{"compound": "hydroxylated α-Al2O3(0001), with 15.3 bridging OH per nm²", "system": "Al atom (bonded to 3 C, and to O of the surface) of intact adsorbed Al2Me6, coverage 0.73 per nm²", "method": "HSE06 ΔSCF on r²SCAN+rVV10 geometries", "remark": "not checked against measurements; partly dissociated, with a bond stretched by over 18%", "core-level Al 2p3/2 binding-energy shift (relative to Al bonded to 4 C in gaseous Al2Me6) [eV]": -1.80}